Simulation summary

the reaction Ni(CO)4* → Ni(CO)3* + CO* on Al/Ni-terminated NiAl(110) precovered with 2.1 CH3CH(CH2)CH3 per nm², 0.94 nm² cell; optB88-vdW//rev-vdW-DF2 (remark: the same calculation in rev-vdW-DF2 missed its lab check on clean surfaces' barriers; an adsorbed state may be short-lived; no saddle, as the path falls straight to the products); energy of the proposed path's top above the adsorbed reactant: 0.05 eV
step O₃* → O₂* + O* on DMPD-precovered Ru(101̄5) (1.2 DMPD/nm²), 1.69 nm² cell, dmpd: 2,4-dimethylpentadienyl; optB88-vdW//rev-vdW-DF2 (remark: the same calculation in rev-vdW-DF2 missed its lab check on clean surfaces' barriers; an adsorbed state may be short-lived; it may split as it lands; no saddle was found on the path); energy of the proposed path's top above the adsorbed reactant: 0.00 eV; energy of the proposed path's top above the separately adsorbed products: 3.37 eV
the reaction CoCp(CO)2* → CoCp(CO)* + CO* on Co/Si-terminated CoSi(100) precovered with 20.5 Co per nm², 1.56 nm² cell; RPBE//rev-vdW-DF2 (remark: may include the slab's own magnetism; a pose with a barely broken bond is lower; an adsorbate's ring lies on the surface, and has nearly left its metal; an adsorbed state may be short-lived; it may split as it lands; no saddle was found on the path); energy of the proposed path's top above the adsorbed reactant: 0.06 eV
reaction Al(C2H5)2(Cp)* → Al(C2H5)(Cp)* + C2H5* on Al-terminated Ni2Al3(10-11); optB88-vdW//rev-vdW-DF2 (remark: the same calculation in rev-vdW-DF2 missed its lab check; an adsorbate's ring lies on the surface, and has nearly left its metal; no saddle was found on the path); energy of the proposed path's top above the adsorbed reactant: 0.25 eV
the reaction SiH3CH3* → SiH2CH3* + H* on Si-terminated tetragonal MoSi2(112) precovered with 6.5 CH3 per nm², 1.24 nm² cell; rev-vdW-DF2 (remark: this method missed its lab check on clean surfaces' barriers; the surface itself rearranges; the layer rearranges into a lower form than its reference; the layer has a lower arrangement that the search missed; the barrier may be far too high, as the path may not begin at the reactant's lowest pose; counts from the reactant's rearranged layer; the top may be too high, as its layer is in a higher form than the reactant's; may include a further rebuilding of the surface; the barrier may be far too high, as the top wasn't joined to the reactant; no saddle, as the path falls straight to the products); energy of the proposed path's top above the adsorbed reactant: 0.70 eV
loss of one Cl atom from adsorbed RhCl(PF₃)₂ to the Rh(111) surface, leaving Rh(PF₃)₂* and Cl*, at a boron precoverage of 23.5 atoms per nm², surface cell area 1.57 nm²; rev-vdW-DF2 (remark: this method missed its lab check on clean surfaces' barriers; the surface itself rearranges; a bond is so stretched that an adsorbate may be little more than its pieces; the layer rearranges into a higher form than its reference, and a lower one may exist; it may split as it lands; the layer has a lower arrangement that the search missed; the search may have missed a lower arrangement of the layer; no saddle, and the path may rise further); energy of the proposed path's top above the adsorbed reactant: 0.15 eV
conversion of adsorbed Hf(NH)F₃ to adsorbed Hf(HF)NF₂ on the Hf/N-terminated HfN(100) surface; r2SCAN+rVV10//rev-vdW-DF2 (remark: the same calculation in rev-vdW-DF2 missed its lab check; probably too high; no saddle, and the path may rise further); energy of the proposed path's top above the adsorbed reactant: 3.20 eV
surface reaction SiH₄_ad → SiH₃_ad + H_ad on Si-terminated NbSi₂(101̄2) in the presence of 9.1 coadsorbed Cl per nm², surface cell area 1.53 nm²; RPBE//rev-vdW-DF2 (remark: the surface itself rearranges; an adsorbed state may be short-lived; the layer has a lower arrangement that the search missed; the layer rearranges into a higher form than its reference, and a lower one may exist; the search may have missed a lower arrangement of the layer; may include a further rebuilding of the surface; the barrier may be far too high, as the top wasn't joined to the reactant; no saddle, as the path falls straight to the products; the reactant is unbound in this method, so this means little); energy of the proposed path's top above the adsorbed reactant: 0.75 eV
loss of one O atom from adsorbed MoOF₄ to the Mo(110) surface, leaving MoF₄* and O*, at an aluminum precoverage of 14.3 atoms per nm², surface cell area 1.12 nm²; r2SCAN+rVV10//rev-vdW-DF2 (remark: the same calculation in rev-vdW-DF2 missed its lab check on clean surfaces' barriers; an adsorbed state may be short-lived; it may split as it lands; the barrier may be far too high, as the path may not begin at the reactant's lowest pose; the barrier may be far too high, as the top wasn't joined to the reactant; no saddle, as the path falls straight to the products); energy of the proposed path's top above the adsorbed reactant: 0.53 eV
Al(CH₃)₂Cl* → Al(CH₃)₂* + Cl* on Al-terminated RuAl(100) with 3.1 Cp nm⁻² preadsorbed, surface cell area 1.61 nm²; r2SCAN+rVV10//rev-vdW-DF2 (remark: the same calculation in rev-vdW-DF2 missed its lab check on clean surfaces' barriers; the barrier may be far too high, as the top wasn't joined to the reactant; no saddle, as the path falls straight to the products); energy of the proposed path's top above the adsorbed reactant: 0.52 eV
the reaction Ir(C2H4)2(Cp)* → Ir(cyclo[CCHCHCHCH])(C2H4)2* + H* on Ir(111) precovered with 5.0 O per nm², 1.61 nm² cell; RPBE//rev-vdW-DF2 (remark: the barrier may be too low, as DFT didn't follow the whole path; no saddle, as the path falls straight to the products; the reactant is unbound in this method, so this means little); energy of the proposed path's top above the adsorbed reactant: 0.68 eV
SiH₂Br₂* → SiHBr₂* + H* on the Si-terminated Mo₅Si₃(110) surface; optB88-vdW//rev-vdW-DF2 (remark: the same calculation in rev-vdW-DF2 missed its lab check; it probably has a faster way to split; no saddle was found on the path); energy of the proposed path's top above the adsorbed reactant: 0.00 eV; energy of the proposed path's top relative to the gas-phase reactant: -1.38 eV